DFT results

Task: estimate the AM05 result for dilithium selenide (space group Pn-3m, cubic).
Answer: calculated smallest direct gap 2.660 eV

Q: What does LDA give for C10H5Cl2NO2 (space group P-1, triclinic) (under an applied pressure of 3 GPa)?
A: The calculated smallest direct gap is 2.591 eV.

Task: estimate the PET-OMat-S+D3(BJ) (machine-learned potential) result for C10H12P2 (space group P-1, triclinic) (remark: doubtful: it relaxed to a cell whose proportions differ from the given one's by over 8%; without LO-TO splitting).
Answer: highest zone-center phonon 3104 cm⁻¹

Q: What does PET-OMat-S (machine-learned potential) give for Hf4TlGaN2 (space group P-6m2, hexagonal)?
A: The lowest optical phonon at the zone centre (negative if imaginary) is 47.97 cm⁻¹.